## sinoite (disilicon dinitride oxide), substitutional gallium on the silicon site, 1 of 12 replaced
WC results
remark: doubtful
total spin moment ms of the cell: 0.251 μ_B
highest spin moment of any atom: 0.041 μ_B

## orthorhombic Ti2N2O in Cmc21, No. 36, neutral vacant nitrogen site, 30-atom host supercell
r²SCAN results
total spin moment ms of the cell: 1 μ_B
highest spin moment of any atom: 0.132 μ_B

## monoclinic InGa2Al3N6 in Cm, No. 8, substitutional carbon on the nitrogen site (next to 1 Al, 1 Ga and 2 In), 1 of 18 replaced
LDA results
total spin moment ms of the cell: 1 μ_B
highest spin moment of any atom: 0.494 μ_B

## monoclinic ordered Sc0.25Ga0.25Al0.5N in Pm, No. 6, substitutional oxygen on the nitrogen site (next to 1 Al, 2 Ga and 1 Sc), doped with 12.5% O, biaxially strained by +1.6% in the (001) plane ({10-10} in parent hexagonal indices)
HSE06 results
remark: doubtful
total spin moment ms of the cell: 0.183 μ_B
highest spin moment of any atom: 0.031 μ_B

## orthorhombic ordered Hf0.75Zr0.25O2 in Pmm2, No. 25, substitutional fluorine on the oxygen site (site 2 of 6), 1 of 16 replaced
GGA-PBEsol results
remark: doubtful: the moment doesn't fit the electron count, so bands are partly filled on this k-mesh
total spin moment ms of the cell: 0.790 μ_B
highest spin moment of any atom: 0.118 μ_B

## tetragonal ordered AlAs0.5P0.5 in P-4m2, No. 115, neutral vacant arsenic site, 32-atom host supercell
LDA results
total spin moment ms of the cell: 0.915 μ_B
highest spin moment of any atom: 0.150 μ_B

## CdIn2S4 in I41/amd, P substituting for S, 1 in 16
PBEsol+D3 results
remark: doubtful: the moment doesn't fit the electron count, so bands are partly filled on this k-mesh
total spin moment ms of the cell: 0.892 μ_B
highest spin moment of any atom: 0.170 μ_B

## wurtzite lithium fluoride, substitutional sulfur on the fluorine site, 1 of 18 replaced
GGA-PBEsol results
total spin moment ms of the cell: 1 μ_B
highest spin moment of any atom: 0.493 μ_B

## trigonal ordered Ga0.375Al0.625P in P3m1, No. 156, substitutional silicon on the phosphorus site (next to 2 Al and 2 Ga), 1 of 16 replaced
HSE03 results
remark: doubtful
total spin moment ms of the cell: 0.000 μ_B
highest spin moment of any atom: 0.000 μ_B

## rutile chromium dioxide in P42/mnm, No. 136, substitutional gallium on the chromium site, 1 of 8 replaced
HSE06 results
total spin moment ms of the cell: 13 μ_B
highest spin moment of any atom: 2.344 μ_B

## tetragonal ordered BaZr0.5Ti0.5O3 in P4mm, No. 99, substitutional arsenic on the oxygen site (next to 1 Ti), 1 of 24 replaced
GGA-PBEsol results
total spin moment ms of the cell: 1 μ_B
highest spin moment of any atom: 0.291 μ_B

## wurtzite zinc telluride, neutral vacant zinc site, +1% biaxial strain in the (0001) plane, 36-atom supercell
GGA-PBE results
remark: doubtful
total spin moment ms of the cell: 0.492 μ_B
highest spin moment of any atom: 0.044 μ_B

## zinc-blende gallium phosphide in F-43m, No. 216, neutral vacant gallium site, 32-atom host supercell
MS2 results
remark: doubtful: the moment doesn't fit the electron count, so bands are partly filled on this k-mesh
total spin moment ms of the cell: 1.889 μ_B
highest spin moment of any atom: 0.153 μ_B

## tetragonal iron trigallide (FeGa3) in P42/mnm, No. 136, substitutional germanium on the gallium site (3-fold site), 8.33% Ge substitution
r²SCAN results
total spin moment ms of the cell: 1 μ_B
highest spin moment of any atom: 0.609 μ_B

## trigonal MoVS2Te2 in P3m1, No. 156, neutral antisite molybdenum on the vanadium sublattice, 24-atom host supercell
PBE+D3(BJ) results
total spin moment ms of the cell: 1.803 μ_B
highest spin moment of any atom: 0.503 μ_B

## tetragonal stannous fluoride, substitutional indium on the tin site, 12.5% In substitution
GGA-PBEsol results
total spin moment ms of the cell: 1 μ_B
highest spin moment of any atom: 0.430 μ_B